transition-state theory on r2SCAN+rVV10 predicts that the reaction O-H* + PCl3 → O-PCl2* + HCl on methylated amorphous SiO₂ with 2.8 Si-CH₃/nm² and 1.4 OH/nm² (model of SiOCH) (1.45 nm² supercell, gas pressure 10 Pa) (remark: this method missed its lab check on sticking probabilities; one patch of a glass that a learned potential made; the slab may have a lower form) has a log10(r_net / s⁻¹) per site at 150 °C, competing reactions neglected of -12.0, a log10(r_net / s⁻¹) per site at 250 °C, competing reactions neglected of -9.8, a log10(r_net / s⁻¹) per site at 350 °C, competing reactions neglected of -8.3 and a log10(r_net / s⁻¹) per site at 450 °C, competing reactions neglected of -7.2.